SevenNet-l3i5 (machine-learned potential) gives Au₉Zn₂Cu (No. 65) a formation energy from the elements of -0.10 eV/atom.